{"compound": "Pt4GeSi3", "space_group": "Pm", "system": "neutral C interstitial, 32-atom cell", "method": "PBEsol", "density of states within about 0.4 eV of the Fermi energy [states/eV per atom]": 0.247}
{"compound": "barium tin titanium oxide Ba2SnTiO6", "space_group": "Amm2", "system": "neutral V_Ba defect, 30-atom cell, from the pure elements", "method": "MACE-MPA-0+D3(BJ) (machine-learned potential)", "formation enthalpy [eV]": 8.93}
{"compound": "CdMgGe2P4", "space_group": "I-4", "method": "PBE", "direction-averaged hole mass m_h (harmonic mean) [m0]": 0.257}
{"compound": "(100)-oriented SiO2 surface", "space_group": "Pna21", "system": "5.1 Å film", "method": "PBEsol", "electron affinity [eV]": 2.79, "observed": "SiO2 (amorphous): electron affinity = 0.9 eV (298 K)"}
{"compound": "strontium niobium carbide SrNb3C6", "space_group": "R3m", "method": "PBEsol", "density of states within about 0.4 eV of the Fermi energy [states/eV per atom]": 0.371}
{"compound": "lead tin selenide Pb2SnSe3", "space_group": "I4/mmm", "system": "(100) surface, 8.6 Å film", "method": "r2SCAN", "surface energy per unit area [J m-2]": 0.23}
{"compound": "RuMoSr2Ba2O8", "space_group": "Amm2", "system": "neutral Ba_Sr defect (site 2 of 2), 28-atom cell", "method": "PBE", "average outward breathing displacement of the defect's nearest neighbours [Å]": 0.047, "displacement d_max of the most displaced host atom [Å]": 0.093}
{"compound": "W2Nb2S3Se5", "space_group": "P3m1", "method": "rev-vdW-DF2", "remark": "doubtful", "density of states within about 0.4 eV of the Fermi energy [states/eV per atom]": 0.373}
{"compound": "Ge9Sn2C", "space_group": "Cm", "method": "SevenNet-l3i5 (machine-learned potential)", "atomic volume [A^3/atom]": 23.3}
{"compound": "fluorite-type CoSi2", "space_group": "Fm-3m", "system": "(111) surface, 15.3 Å film", "method": "PBEsol", "surface energy per unit area [J m-2]": 1.72}
{"compound": "GeSb2SeTe3", "space_group": "R3m", "method": "LDA", "isotropic shear modulus μ (Hill approximation) [GPa]": 27.69, "E_Hill [GPa]": 68.46, "C11 [GPa]": 94.56, "C12 [GPa]": 23.93, "C13 [GPa]": 28.60}
{"compound": "platinum palladium silicide Pt3PdSi2", "space_group": "C222", "system": "In_Pd defect, 1 in 4", "method": "PBE", "density of states within about 0.4 eV of the Fermi energy [states/eV per atom]": 0.376}